Simulation summary

Cu(111) on top of Ta-terminated tungsten carbide-structured TaN(0001) | r²SCAN+rVV10 | work of separation 4.52 J/m^2 | effective work of adhesion min(W_sep, 2γ_metal) 3.71 J/m^2 | equilibrium wetting angle θeq 0 degrees | interface distance d_int 2.24 Å
CaMg₂N₂(0001) (P3̄m1) deposited on AgBr(111) (Fm3̄m) | r²SCAN+rVV10 | work of separation 0.867 J/m^2 | shortest film–substrate distance 2.21 Å | interface dipole potential -1.88 eV
VIr₃(110) (Pm3̄m) deposited on LaCrO₃(001) (Pnma) | r²SCAN+rVV10 (remark: this method failed a lab check: work of separation) | work of separation 2.77 J/m^2
Pnma SrIn2O4(001) on F-43m AlP(110) | r²SCAN+rVV10 | work of separation 1.04 J/m^2 | shortest film–substrate distance 1.70 Å | interface dipole potential -1.17 eV
SrH₂(011) (Pnma) deposited on LaAsTe(101) (Pnma) | r²SCAN+rVV10 | work of separation 0.933 J/m^2 | shortest film–substrate distance 2.38 Å | interface dipole potential -0.464 eV
MoTe₂(0001) (P6₃/mmc) deposited on ThS₂(100) (Pnma) | r²SCAN+rVV10 | work of separation 0.253 J/m^2 | shortest film–substrate distance 3.43 Å | interface dipole potential -0.375 eV
R-3m As(0001) on F-43m CdTe(110) | r²SCAN+rVV10 (remark: this method failed a lab check: work of separation) | work of separation 0.230 J/m^2
ScNbO₄(010) (P2/c) deposited on TeO₃(011̄2) (R3̄c) | r²SCAN+rVV10 | work of separation 2.06 J/m^2 | shortest film–substrate distance 1.92 Å | interface dipole potential -2.28 eV
Ag(111) (Fm3̄m) deposited on CaI₂(0001) (P3̄m1) | r²SCAN+rVV10 (remark: this method failed a lab check: work of separation) | work of separation 0.326 J/m^2
C2/m CuAl(001) on Fm-3m Pd(111), fit 4 | r²SCAN+rVV10 | work of separation 4.01 J/m^2 | shortest film–substrate distance 2.32 Å | contact potential difference Φ(film) − Φ(substrate) -1.28 eV
Cmcm ZrSi2(021) on F-43m InP(110), fit 2 | r²SCAN+rVV10 (remark: this method failed a lab check: work of separation) | work of separation 1.19 J/m^2
Th₃N₄(0001) (R3̄m) deposited on Mg₂Si(111) (Fm3̄m) | r²SCAN+rVV10 | work of separation 1.01 J/m^2 | shortest film–substrate distance 2.13 Å | interface dipole potential 0.000697 eV
Fm-3m LaBi(100) on Fm-3m Au(111), fit 2 | r²SCAN+rVV10 | work of separation 1.59 J/m^2 | shortest film–substrate distance 2.82 Å | contact potential difference Φ(film) − Φ(substrate) -1.44 eV
Pd(100) (Fm3̄m) deposited on LaSeF(101̄0) (P6₃/mmc) | r²SCAN+rVV10 (remark: this method failed a lab check: work of separation) | work of separation 0.562 J/m^2
Lu₂Sn₂O₇(110) (Fd3̄m) deposited on GeTe(112̄0) (R3m), coincidence cell 2 | r²SCAN+rVV10 | work of separation 0.601 J/m^2 | shortest film–substrate distance 1.81 Å | interface dipole potential -0.429 eV
Hf(101̄0) (P6₃/mmc) deposited on Nb₃B₂(100) (P4/mbm) | r²SCAN+rVV10 | work of separation 4.27 J/m^2 | shortest film–substrate distance 2.42 Å | contact potential difference Φ(film) − Φ(substrate) -0.130 eV
Sr₃Ti₂O₇(001) (I4/mmm) deposited on Si(110) (Fd3̄m), coincidence cell 3 | r²SCAN+rVV10 | work of separation 1.11 J/m^2 | shortest film–substrate distance 1.69 Å | interface dipole potential -3.85 eV
I4/mcm Mo5Si3(100) on Cmcm VB(010) | r²SCAN+rVV10 | work of separation 4.85 J/m^2 | shortest film–substrate distance 2.33 Å | contact potential difference Φ(film) − Φ(substrate) 0.239 eV
Sr₄P₂O(110) (I4/mmm) deposited on CuGaSe₂(101) (I4̄2d) | r²SCAN+rVV10 | work of separation 1.03 J/m^2 | shortest film–substrate distance 2.10 Å | interface dipole potential -2.15 eV
Fe(110) on S-ended Ti2SC(0001) (211 MAX structure) | r²SCAN+rVV10 | work of separation 2.94 J/m^2 | effective work of adhesion min(W_sep, 2γ_metal) 2.94 J/m^2 | equilibrium wetting angle θeq 88.1 degrees | interface distance d_int 1.95 Å
Cu₃NbS₄(110) (P4̄3m) deposited on AlN(112̄0) (P6₃mc) | r²SCAN+rVV10 | work of separation 0.873 J/m^2 | shortest film–substrate distance 1.91 Å | interface dipole potential 0.838 eV
ScSe(100) (Fm3̄m) deposited on Zr₅Ge₃(101̄0) (P6₃/mcm) | r²SCAN+rVV10 | work of separation 2.02 J/m^2 | shortest film–substrate distance 2.75 Å | contact potential difference Φ(film) − Φ(substrate) -0.553 eV
HfO₂(110) (Fm3̄m) deposited on GaAs(110) (F4̄3m) | r²SCAN+rVV10 | work of separation 0.765 J/m^2 | shortest film–substrate distance 1.83 Å | interface dipole potential -0.398 eV
Pnma NiSi(111) on Fm-3m TiN(100) | r²SCAN+rVV10 | work of separation 2.17 J/m^2 | shortest film–substrate distance 1.85 Å | contact potential difference Φ(film) − Φ(substrate) 1.67 eV